iron chromium silicide (FeCrSi2) (space group P21), [100] axis strained uniaxially by -1.5% by rSCAN -> net magnetic moment 0.47 μB per atom
K4CrPtF12 (space group R-3m) by GGA-PBEsol -> net magnetic moment 0.11 μB per atom